Computed values

r2SCAN+rVV10 gives the band of the torsion of CH3 bonded to N (mixed with the skeletal bend at Si bonded to two C, N and O; skeletal bend at Si bonded to four O; 2 modes per cell) at the reacting site after the step O-H* + SiMe3(NMe2) → O-SiMe2(NMe2)* + CH4 on amorphous SiO2 with 4.1 OH/nm² (slab model with a cell area of 1.5 nm²) (remark: not checked against measurements; one small patch, and a learned potential made the glass; noisy force constants; the product may have lower forms; less sure, as it couples to atoms that were held) an infrared intensity (per cell, field normal to the surface) of 1.0 km/mol.
r2SCAN+rVV10 predicts that the band of the Si-H stretch of SiH bonded to three Si (one mode per cell) at the reacting site after the step GeH4(g) → GeH3* + H* (at an adatom and the nearest rest atom (bare Si and bare Si)) on clean Si(111)-2×2 with adatoms (slab model with a cell area of 1.5 nm²) (remark: not checked against measurements; this method's intensities are noisy on Si and Ge, and weak ones by twofold or more; the product may have lower forms) has an infrared intensity (per cell, field normal to the surface) of 8.4 km/mol.
r2SCAN+rVV10 gives the band of the scissor of NH2 bonded to Mo and Si (one mode per cell) at the reacting site after the step Mo(CO)6 → Mo(CO)5* + CO on (0001)-oriented β-Si3N4 with 6.0 NH2 and 6.0 NH surface species per nm² (slab model with a cell area of 1.5 nm²) (remark: not checked against measurements; the product may have lower forms) an infrared intensity (per cell, field normal to the surface) of 0.9 km/mol.